Computed values

| Formula | Symmetry | Case | Theory | Remark | Result |
|---|---|---|---|---|---|
| LuBi (lutetium bismuthide) | P63/mmc, #194 | (10-10) slab | r²SCAN | on (10−10), next to Lu | ΔE‡_diss(NH3*, r²SCAN) 1.10 eV; ETS(NH3 dissociation, r²SCAN) -0.19 eV |
| ThGeO | Cmcm | (130) surface | r²SCAN | on (130), N next to Th, H to Ge and Th | ΔE‡_diss(NH3*, r²SCAN) 0.87 eV; ETS(NH3 dissociation, r²SCAN) -0.09 eV |
| In2LaSrAs3 (11-20) | P3m1, #156 | - | r²SCAN | on (11−20), N next to La and Sr, H to As and La | ΔE‡_diss(NH3*, r²SCAN) 0.59 eV; ETS(NH3 dissociation, r²SCAN) -0.35 eV; r2SCAN energy of NH3 fragments coadsorbed on neighboring sites -1.14 eV |
| LaCuGeN | P4/nmm | (001) surface | r²SCAN | on (001), nearest to N | ΔE‡_diss(NH3*, r²SCAN) 0.29 eV; ETS(NH3 dissociation, r²SCAN) -0.39 eV |
| W3TaB4 (001) | Pmm2, #25 | - | r²SCAN | on the first side of (001), N next to W, H to B and W | ΔE‡_diss(NH3*, r²SCAN) 1.49 eV; r2SCAN NH3(g) dissociative chemisorption barrier 0.26 eV; r2SCAN energy of NH3 fragments coadsorbed on neighboring sites 0.02 eV; ETS(NH3 dissociation, r²SCAN) 0.26 eV |
| AlY4Te3 (10-1) | P2/c, #13 | - | r²SCAN | on (10−1), N next to Y, H to Al and Y | ΔE‡_diss(NH3*, r²SCAN) 0.94 eV; ETS(NH3 dissociation, r²SCAN) -0.15 eV; r2SCAN energy of NH3 fragments coadsorbed on neighboring sites -1.28 eV |
| TaTi2HfC3N (01-18) | R3m, #160 | - | r²SCAN | on the second side of (01−18), N next to Hf, H to C and Hf | ΔE‡_diss(NH3*, r²SCAN) 0.80 eV; ETS(NH3 dissociation, r²SCAN) -0.2 eV |
| InNi4Mg (100) | F-43m, #216 | - | r²SCAN | on (100), nearest to Ni | ΔE‡_diss(NH3*, r²SCAN) 0.91 eV; ETS(NH3 dissociation, r²SCAN) -0.06 eV; r2SCAN energy of NH3 fragments coadsorbed on neighboring sites -1.12 eV |
| BaCuSi | P213 | (201) surface | r²SCAN | on (201), nearest to Ba and Si | ΔE‡_diss(NH3*, r²SCAN) 0.74 eV; ETS(NH3 dissociation, r²SCAN) 0 eV; r2SCAN energy of NH3 fragments coadsorbed on neighboring sites -1.14 eV |
| Ce2HfN3 | P-3m1 | (10-12) surface | r²SCAN | on (10−12), N next to Hf, H to Ce, Hf and N | ΔE‡_diss(NH3*, r²SCAN) 0.50 eV; ETS(NH3 dissociation, r²SCAN) -0.18 eV |
| Ga6Cu6Ta (101) | Immm, #71 | - | r²SCAN | on the TaCu2Ga2 side of (101), N next to Ta, H to Cu and Ta | ΔE‡_diss(NH3*, r²SCAN) 0.99 eV; ETS(NH3 dissociation, r²SCAN) -0.27 eV; r2SCAN energy of NH3 fragments coadsorbed on neighboring sites -1.43 eV |
| Zn2Ba4O (001) | P4/nmm, #129 | - | r²SCAN | on the first side of (001), N next to Ba, H to Ba and O | ΔE‡_diss(NH3*, r²SCAN) 0.06 eV; ETS(NH3 dissociation, r²SCAN) -0.41 eV |
| Ti3MnCu2Se8 (0001) | R-3m, #166 | - | r²SCAN | on (0001), next to Mn | ΔE‡_diss(NH3*, r²SCAN) 2.25 eV; r2SCAN NH3(g) dissociative chemisorption barrier 1.01 eV; r2SCAN energy of NH3 fragments coadsorbed on neighboring sites 0.63 eV; ETS(NH3 dissociation, r²SCAN) 1.01 eV |